HSE06 hybrid DFT gives a sodium-for-zirconium substitution in ordered Hf0.5Zr0.5O2 (P-1, no. 2) (ordered alloy) (remark: the host's gap may be too narrow) a (+/0) level relative to the valence band maximum of 0.74 eV, a (+/0) level's depth below the conduction band minimum of 4.71 eV, a (0/−) level relative to the valence band maximum of 1.52 eV, a (0/−) level's depth below the conduction band minimum of 3.93 eV, a (−/3−) level relative to the valence band maximum of 1.63 eV and a (−/3−) level's depth below the conduction band minimum of 3.82 eV.

LAK on r²SCAN geometries gives an O atom (bonded to 2 In and 1 Ga; 3.48 Å from the defect) at an O vacancy holding one H (charge -1; as H on metal; the missing O was bonded to 2 In and 1 Ga; nearest metals Ga at 1.8 Å, In at 2.2 Å, In at 2.4 Å, Ga at 3.4 Å and Zn at 3.5 Å) in amorphous In-Ga-Zn-O (In:Ga:Zn = 3:1:2) (remark: such values missed their lab check; a learned potential made the glass; it may ionize in a larger cell; metals trap two of the electrons, and in HSE06 such forms are almost never as stable as charge +1; the sign means little, as η is near 1) an electric quadrupole coupling constant C_Q of the O-17 nucleus of 4.72 MHz.

rev-vdW-DF2//r²SCAN+rVV10 predicts that the etch step (*Si)2SiCl2 + HCl(g) → (*Si)SiCl3 + *SiH (HCl breaking the Si-Si back bond; once the site has reacted with 1 HCl) on dimer-reconstructed Si(100)-(2×1) surface with each dimer atom capped by one H (1.18 nm² supercell) (remark: not checked against measurements) has an E_ads before reaction (negative = bound) of -0.18 eV and a minimum ΔE_rxn over the sites sampled (separated reactants → product) of -0.53 eV.

RPBE//rev-vdW-DF2 predicts that SiCl2 adsorbed on the Rh(111) surface (remark: the same calculation in rev-vdW-DF2 missed its lab check on binding energies) has a free energy of adsorption with harmonic vibrational contributions at 200 °C and 10 Pa of -1.22 eV, a free energy of adsorption with harmonic vibrational contributions at 300 °C and 10 Pa of -0.96 eV and a free energy of adsorption with harmonic vibrational contributions at 400 °C and 10 Pa of -0.71 eV.